{"compound": "LiYGa4", "space_group": "P-6m2", "method": "r2SCAN", "electronic DOS in a window of about ±0.4 eV centered on the Fermi energy [states/eV per atom]": 0.097}
{"compound": "In₂GaPAs₂", "space_group": "P3m1", "method": "HSE06", "theoretical bandgap energy [eV]": 0.52}
{"compound": "B₄SbP₃", "space_group": "P4̄3m", "method": "LDA", "BSb–BP mixing energy (F4̄3m endmembers as reference) [meV/atom]": 110.9}
{"compound": "Si₂CGe", "space_group": "P3m1", "system": "neutral silicon vacancy (V_{Si}) (site 1 of 6), supercell of 36 atoms", "method": "PBE", "electronic DOS in a window of about ±0.4 eV centered on the Fermi energy [states/eV per atom]": 0.161}
{"compound": "ordered AlAs₀.₇₅Sb₀.₂₅", "space_group": "Pmm2", "system": "neutral native antimony interstitial (Sbᵢ), supercell of 32 atoms", "method": "TPSS", "theoretical E_LUMO − E_HOMO [eV]": 0.000}
{"compound": "ordered InTe₀.₅S₀.₅", "system": "sheet", "method": "WC", "remark": "doubtful: it includes the strain energy of another functional's geometry", "alloy formation energy referenced to the corresponding InTe and InS sheets [meV/atom]": 18.05}
{"compound": "calcium hafnium tin oxide (Ca₄Hf₃SnO₁₂)", "space_group": "P1̄", "method": "SevenNet-l3i5+D3(BJ) (machine-learned potential)", "bulk modulus B [GPa]": 160}
{"compound": "GeZrO₄", "space_group": "Cmmm", "system": "(010) facet, 13.4 Å thick film", "method": "PBEsol", "electron affinity [eV]": 6.16}
{"compound": "GeSi₂N₄", "space_group": "Pm", "system": "neutral nitrogen vacancy (V_{N}) (site 1 of 8), supercell of 28 atoms", "method": "LDA", "remark": "doubtful: the moment doesn't fit the electron count, so bands are partly filled on this k-mesh", "total magnetization of the cell [μ_B]": 0.792, "largest local magnetic moment (spin contribution) [μ_B]": 0.285}
{"compound": "ordered GaSe₀.₅S₀.₅", "space_group": "P3m1", "system": "sheet, thickness 1 layer", "method": "PET-MAD-S 1.6+D3(BJ) (machine-learned potential)", "energy of cleavage [J/m^2]": 0.31}
{"compound": "ordered InSe₀.₇₅S₀.₂₅", "space_group": "P3m1", "method": "HSEsol", "theoretical largest eigenvalue gap in the neighborhood of the Fermi level [eV]": 1.038, "theoretical E_LUMO − E_HOMO [eV]": 1.038}
{"compound": "hexagonal NiSe", "space_group": "P63/mmc", "system": "In substituting for Ni, 1 in 16", "method": "MACE-MPA-0 (machine-learned potential)", "ΔE_sub [eV]": 0.71}
{"compound": "ordered Sn₀.₅Si₀.₅O₂", "space_group": "P4̄2₁m", "system": "(100) facet, 6.7 Å thick film", "method": "HSE06@PBE", "VBM depth below vacuum [eV]": 9.05}
{"compound": "YInN2", "space_group": "R-3m", "system": "S substituting for N, 1 in 14", "method": "PBEsol", "lattice constant a [Å]": 3.436, "cell parameter along the c axis [Å]": 16.31, "mean dopant–neighbour distance over the 6 closest atoms [Å]": 2.599, "relative change in mean atomic volume [%]": 3.870}
{"compound": "lanthanum oxide (La₂O₃)", "space_group": "C2/m", "system": "at a (112̄0) biaxial strain of -4.5%", "method": "HSE06", "theoretical largest eigenvalue gap in the neighborhood of the Fermi level [eV]": 5.092, "theoretical E_LUMO − E_HOMO [eV]": 5.092, "lab value": "unstrained La2O3 (hexagonal, P-3m1): band gap 5.8 eV"}
{"compound": "hafnium tin sulfide (HfSn₂S₆)", "space_group": "C2/m", "method": "PBE+D3(BJ)", "formation enthalpy [eV per atom]": -0.88}